Calculated properties

SiBr4 (I-42m), at 4 GPa; HSE06+D3; relative change in volume ΔV/V0: -28.03 %
gurimite (Ba3V2O8), at 4 GPa; r2SCAN; relative change in volume ΔV/V0: -4.467 %
WSTe (R3m), at 4.5 GPa; r²SCAN+D3(BJ); relative change in volume ΔV/V0: -6.940 %
InGa3Te3S (P3m1), at 0.5 GPa; r²SCAN+D3(BJ); relative change in volume ΔV/V0: -1.899 %
β-TeO3, at 2 GPa; r2SCAN; relative change in volume ΔV/V0: -1.790 %
NaAlPH (P6_3mc), at 2.5 GPa; r2SCAN; relative change in volume ΔV/V0: -5.472 %
In3Al2P3As2 (R3m), at 1.5 GPa; HSE06; relative change in volume ΔV/V0: -1.991 %
AgCuIn2Te4 (I-4), at 3 GPa; HSE06; relative change in volume ΔV/V0: -5.821 %
Kr (P6_3/mmc), at 3 GPa; HSE06+D3; relative change in volume ΔV/V0: -36.56 %
Mg4ZnO5 (R-3m), at 3 GPa; r2SCAN; relative change in volume ΔV/V0: -1.639 %
YSc2AlN4 (R-3m), at 3 GPa; HSE06; relative change in volume ΔV/V0: -1.376 %
CaMg2Bi2 (P-3m1), at 2 GPa; r2SCAN; relative change in volume ΔV/V0: -4.568 %
LaMgNi2Ga2 (P-3m1), at 9 GPa; r2SCAN; relative change in volume ΔV/V0: -8.159 %
Ta3AlC2 MAX phase, at 4 GPa; r2SCAN; relative change in volume ΔV/V0: -1.628 %
w-BAs, at 4 GPa; r2SCAN; relative change in volume ΔV/V0: -2.626 %
Sn3Ge2SiN8 (R3m), at 1.5 GPa; r2SCAN; relative change in volume ΔV/V0: -0.664 %
RuCu8 (I4/mmm), at 6 GPa; r2SCAN; relative change in volume ΔV/V0: -3.099 %
In2Al3As5 (I-4m2), at 2 GPa; HSE06; relative change in volume ΔV/V0: -2.721 %
Nb2Ru (P-3m1), at 8 GPa; r2SCAN; relative change in volume ΔV/V0: -3.228 %
B2PAs (P-4m2), at 12 GPa; r2SCAN; relative change in volume ΔV/V0: -6.561 %
MoN2 (P6_3/mmc), at 15 GPa; r2SCAN; relative change in volume ΔV/V0: -4.003 %
InAl5AsSb5 (P3m1), at 1.5 GPa; HSE06; relative change in volume ΔV/V0: -2.482 %
Ba3Ca3Bi2SbH3 (R32), at 8 GPa; HSE06; relative change in volume ΔV/V0: -16.23 %
chalcopyrite ZnSnN2, at 7.5 GPa; HSE06; relative change in volume ΔV/V0: -4.370 %